First-principles data

Calculations on a neutral B interstitial in Ta2VB6 in R-3m (36-atom cell) with DFT-r2SCAN yield a density of states within about 0.4 eV of the Fermi level of 0.366 states/eV per atom.